Within transition-state theory on rev-vdW-DF2//r²SCAN+rVV10, butyltrihydroxysilane adsorbed on methylated amorphous SiO$_2$ as a model for SiOCH, with 2.8 Si–CH$_3$ nm⁻² and 1.4 OH nm⁻² (A = 1.45 nm², P = 10 Pa) (remark: not checked against measurements; one patch of a glass that a learned potential made; the slab may have a lower form) is found to have a log10 θ$_{eq}$ of the intact molecule at 250 °C, neglecting reactions of -6.4.